First-principles data

At the HSE06-D3(BJ)//r2SCAN+rVV10 level, the reaction O-H* + Ga(NMe2)3 → O-Ga(NMe2)2* + HNMe2 (first ligand exchange) on hydroxylated rutile SnO2(110), with 4.7 terminal OH and 4.7 bridging OH per nm² (1.29 nm² cell) (remark: not checked against measurements; sensitive to the slab's thickness) shows a ΔE_rxn from the separated reactants to the separated products of -0.70 eV, a ΔE_rxn from the separated reactants to the adsorbed products, prior to desorption of -2.43 eV and a desorption energy of the gaseous product of 1.73 eV.
At the DFT-HSE06 level, a Mo-for-Si substitution in 4H-silicon carbide (4H polytype, quasi-cubic silicon site, q = +1, 1 unpaired spin) (remark: rough, as its electronic state depends on the k-points) shows a minimum molybdenum–carbon separation r_min of 1.97 Å, a Mo–C distance (2nd to 3rd nearest C atoms) of 1.98 Å and a d(Mo–C) for the 4th nearest C atom of 2.01 Å.